{"compound": "rocksalt niobium carbide", "space_group": "Fm-3m", "method": "PET-OMat-S (machine-learned potential)", "remark": "without LO-TO splitting", "highest optical phonon frequency at Γ [cm^-1]": 476, "experimental value": "zone-centre TO phonon = 17 THz (zone-centre optical mode, TO and LO not distinguished)"}
{"compound": "Ta4TiC5", "space_group": "R-3m", "method": "PET-OMat-S (machine-learned potential)", "remark": "without LO-TO splitting", "highest optical phonon frequency at Γ [cm^-1]": 650}
{"compound": "ordered Sr0.5Ca0.5As2", "space_group": "C2/m", "method": "DFT-PBEsol", "remark": "without LO-TO splitting", "highest optical phonon frequency at Γ [cm^-1]": 198}
{"compound": "Tm3PbB", "space_group": "Pm-3m", "method": "PET-OMat-S (machine-learned potential)", "remark": "without LO-TO splitting", "highest optical phonon frequency at Γ [cm^-1]": 415}
{"compound": "TaNb6Co6", "space_group": "R-3m", "method": "SevenNet-l3i5 (machine-learned potential)", "remark": "without LO-TO splitting", "highest optical phonon frequency at Γ [cm^-1]": 263}
{"compound": "FePd6Cu", "space_group": "P4/mmm", "method": "PET-OMat-S (machine-learned potential)", "remark": "without LO-TO splitting", "highest optical phonon frequency at Γ [cm^-1]": 215}
{"compound": "Ta5W2", "space_group": "C2/m", "method": "EAM (force field)", "remark": "without LO-TO splitting", "highest optical phonon frequency at Γ [cm^-1]": 178}
{"compound": "FeRh4ZnCd2", "space_group": "P4/mmm", "method": "DFT-PBEsol", "remark": "not the ground state; without LO-TO splitting", "highest optical phonon frequency at Γ [cm^-1]": 242}
{"compound": "LiYbSi", "space_group": "P-6m2", "method": "MACE-MPA-0 (machine-learned potential)", "remark": "without LO-TO splitting", "highest optical phonon frequency at Γ [cm^-1]": 402}
{"compound": "Mg4LaGe3", "space_group": "P4/mmm", "method": "PET-OMat-S (machine-learned potential)", "remark": "without LO-TO splitting", "highest optical phonon frequency at Γ [cm^-1]": 275}
{"compound": "TiCo2Sn", "space_group": "P4/mmm", "method": "DFT (r2SCAN)", "remark": "without LO-TO splitting", "highest optical phonon frequency at Γ [cm^-1]": 310}
{"compound": "In3Ga3PSb5", "space_group": "Pm", "method": "PET-MAD-S 1.6 (machine-learned potential)", "remark": "without LO-TO splitting", "highest optical phonon frequency at Γ [cm^-1]": 300}